| compound | space group | method | result |
|---|---|---|---|
| rock-salt manganese monoxide | #225 | r²SCAN+U | nearest neighbours (Mn–O) 2.22 Å |
| hexagonal cobalt monoselenide | - | r2SCAN meta-GGA | nearest neighbours (Co–Se) 2.52 Å |
| TlOsO3 | #148 | r²SCAN+rVV10 | nearest neighbours (Os–O) 1.96 Å; nearest neighbours (Tl–O) 2.51 Å |
| Rb2AgAs3Se6 | #14 | r²SCAN+rVV10 | nearest neighbours (As–Se) 2.33 Å; nearest neighbours (Ag–Se) 2.63 Å; nearest neighbours (Rb–Se) 3.42 Å |
| chalcopyrite silver aluminum diselenide | - | r2SCAN meta-GGA | nearest neighbours (Al–Se) 2.40 Å; nearest neighbours (Ag–Se) 2.66 Å |
| YWC2 | #62 | r2SCAN meta-GGA | nearest neighbours (W–C) 2.02 Å; nearest neighbours (Y–C) 2.46 Å |
| AlPSe | #12 | r²SCAN+rVV10 | nearest neighbours (Al–P) 2.33 Å; nearest neighbours (Al–Se) 2.41 Å |
| BaNb8O14 | #55 | r2SCAN meta-GGA | nearest neighbours (Nb–O) 1.93 Å; nearest neighbours (Ba–O) 2.78 Å |
| CuP10 | #2 | r²SCAN+rVV10 | nearest neighbours (P–P) 2.16 Å; nearest neighbours (Cu–P) 2.23 Å |
| Cs2MnVS4 | #70 | r²SCAN+rVV10 | nearest neighbours (V–S) 2.21 Å; nearest neighbours (Mn–S) 2.36 Å; nearest neighbours (Cs–S) 3.52 Å |
| CuV4O11 | #8 | r2SCAN meta-GGA | nearest neighbours (V–O) 1.62 Å; nearest neighbours (Cu–O) 1.85 Å |
| hafnium zirconate | #115 | r2SCAN meta-GGA | nearest neighbours (Hf–O) 2.06 Å; nearest neighbours (Zr–O) 2.07 Å |
| La2NI2Br | #12 | r²SCAN+rVV10 | nearest neighbours (La–N) 2.37 Å; nearest neighbours (La–Br) 3.05 Å; nearest neighbours (La–I) 3.25 Å |
| InBrF | #12 | r²SCAN+rVV10 | nearest neighbours (In–F) 2.12 Å; nearest neighbours (In–Br) 2.69 Å |
| silver bismuth ditelluride | #166 | r²SCAN+rVV10 | nearest neighbours (Ag–Te) 3.01 Å; nearest neighbours (Bi–Te) 3.15 Å |
| YPt2B2C | I4/mmm | r2SCAN meta-GGA | nearest neighbours (B–C) 1.47 Å; nearest neighbours (Pt–B) 2.25 Å; nearest neighbours (Y–C) 2.67 Å |
| HfTe2S6 | #12 | r²SCAN+rVV10 | nearest neighbours (Hf–S) 2.54 Å; nearest neighbours (Te–S) 2.61 Å |
| Mg5TeSe4 | #119 | r²SCAN+rVV10 | nearest neighbours (Mg–Se) 2.58 Å; nearest neighbours (Mg–Te) 2.75 Å |
| Ir4ZnB3 | #47 | r2SCAN meta-GGA | nearest neighbours (Ir–B) 2.11 Å; nearest neighbours (Ir–Zn) 2.76 Å |
| TlYI4 | C2/m | r²SCAN+rVV10 | nearest neighbours (Y–I) 2.98 Å; nearest neighbours (Tl–I) 3.46 Å |
| C22H24La2O16 | #2 | r²SCAN+rVV10 | nearest neighbours (H–O) 0.98 Å; nearest neighbours (H–C) 1.08 Å; nearest neighbours (C–O) 1.25 Å; nearest neighbours (C–C) 1.39 Å; nearest neighbours (La–O) 2.36 Å |
| Li2CeMnCl8 | #10 | r²SCAN+U+rVV10 | nearest neighbours (Li–Cl) 2.42 Å; nearest neighbours (Mn–Cl) 2.42 Å; nearest neighbours (Ce–Cl) 2.59 Å |
| EuCuP | #194 | r2SCAN meta-GGA | nearest neighbours (Cu–P) 2.33 Å; nearest neighbours (Eu–Cu) 3.11 Å |
| zinc gallium oxide | #74 | r2SCAN meta-GGA | nearest neighbours (Ga–O) 1.86 Å; nearest neighbours (Zn–O) 2.06 Å |
| Te3SeO8 | #2 | r²SCAN+rVV10 | nearest neighbours (Se–O) 1.70 Å; nearest neighbours (Te–O) 1.90 Å |
| KAg2MnBr8 | #2 | r²SCAN+U+rVV10 | nearest neighbours (Ag–Br) 2.54 Å; nearest neighbours (Mn–Br) 2.61 Å; nearest neighbours (K–Br) 3.16 Å |
| Sc3AsS2 | #164 | r2SCAN meta-GGA | nearest neighbours (Sc–S) 2.63 Å; nearest neighbours (Sc–As) 2.67 Å |
| Pd2PtI6 | C2/m | r²SCAN+rVV10 | nearest neighbours (Pt–I) 2.62 Å; nearest neighbours (Pd–I) 2.63 Å |
| InAlS2 | C2/m | r²SCAN+rVV10 | nearest neighbours (Al–S) 2.25 Å; nearest neighbours (In–S) 2.88 Å |
| C12H18Cu4I4N4 | P-1 | r²SCAN+rVV10 | nearest neighbours (H–C) 1.08 Å; nearest neighbours (N–C) 1.33 Å; nearest neighbours (N–Cu) 1.99 Å; nearest neighbours (Cu–I) 2.58 Å |
| LaPuO2Br2 | #99 | r²SCAN+rVV10 | nearest neighbours (Pu–O) 2.35 Å; nearest neighbours (La–O) 2.38 Å; nearest neighbours (Pu–Br) 3.24 Å; nearest neighbours (La–Br) 3.25 Å |
| Ge4Te3Se | #160 | r²SCAN+rVV10 | nearest neighbours (Ge–Se) 2.61 Å; nearest neighbours (Ge–Te) 2.79 Å |